Simulation summary

* Mo((CH3)3CN)2(N(CH3)2) adsorbed on Mo(110): r2SCAN+rVV10//rev-vdW-DF2 (remark: the same calculation in rev-vdW-DF2 missed its lab check) E<sub>f</sub> (vs. Mo(s), CH<sub>4</sub>(g), NH<sub>3</sub>(g), H<sub>2</sub>(g)) 4.91 eV
* adsorbed cyclo-C(CH<sub>3</sub>)CH<sub>2</sub>CH<sub>2</sub>CHCH on the (0001) surface of ruthenium: r2SCAN+rVV10//rev-vdW-DF2 (remark: the same calculation in rev-vdW-DF2 missed its lab check) formation energy relative to CH<sub>4</sub>(g) and H<sub>2</sub>(g) 4.31 eV
* interstitial O<sub>2</sub> in low-density a-InGaZnO<sub>4</sub> (5.53 g/cm³), E<sub>F</sub> = E<sub>CBM</sub>, with respect to O<sub>2</sub>(g), site bordering a void, geometry at charge 0: spin-triplet O<sub>2</sub>, both O atoms without metal bonds: HISS (remark: a learned potential made the glass; not checked against measurements, and a related check on crystals missed; without dispersion; one site in one model) energy of formation for charge state 0 0.55 eV, energy of formation for charge state -2 -1.28 eV
* hydrogen adatom on hydrogen-precovered rhodium (111) (7.9 × 10¹⁴ preadsorbed atoms/cm²), slab cell with a surface area of 1.01 nm²: RPBE//rev-vdW-DF2 (remark: the same calculation in rev-vdW-DF2 missed its lab check on clean surfaces) formation energy relative to H<sub>2</sub>(g) -0.32 eV, adsorption energy penalty vs. the clean surface (positive = weaker binding) 0.06 eV